Computed values

GGA-PBEsol run on Cu3BiS4 [P-43m] finished: average DOS within approximately ±0.2 eV of the Fermi level = 0.586 states/eV per atom